formula  case  method  remark  Arrhenius activation energy E$_a$,des for desorption of the intact molecule, T = 250 °C [eV]  log10[k$_{des}$,mol (s⁻¹)] at 150 °C  log10[k$_{des}$,mol (s⁻¹)] at 250 °C  log10[k$_{des}$,mol (s⁻¹)] at 350 °C  log10[k$_{des}$,mol (s⁻¹)] at 450 °C
dried amorphous SiO2, with strained, exposed Si and 1.4 free OH per nm²  (cyclopentadienyl)tris(dimethylamido)hafnium adsorbed, 1.45 nm² cell  transition-state theory on HSE06-D3(BJ)//r2SCAN+rVV10  not checked against measurements; one patch of a glass that a learned potential made; the adsorbed molecule has a nearly broken bond; the slab has a lower form  3.39  -17.2  -9.4  -4.2  -0.4